## cubic MgScPtAu (F-43m), (110) surface plane, film 6.9 angstroms in thickness
r2SCAN+SOC results
WF: 3.97 eV

## monoclinic Hf2VSe3Te3 (Cm), nanosheet, 2-layer
r2SCAN+D3(BJ) results
remark: doubtful
WF: 5.48 eV